Simulation summary

Mo(CO)₆/a-SiO₂ with 4.1 surface OH groups per nm², molecularly adsorbed at 0.69 per nm²; RPBE-D3//r²SCAN+rVV10 (remark: the same calculation in r2SCAN+rVV10 missed its lab check; one small patch, and a learned potential made the glass; the surface is metastable, as it has a lower form); adsorbate binding energy Eb (more negative = stronger binding) -0.71 eV
reaction Ru(dmbd)* + O* → Ru(CH3C(CH)C(CH2)CH3)* + OH* on Ru(10-11), dmbd: 2,3-dimethylbutadiene; optB88-vdW//rev-vdW-DF2 (remark: this method puts whole depositions too far uphill); ΔEr (each adsorbed species calculated separately) 0.34 eV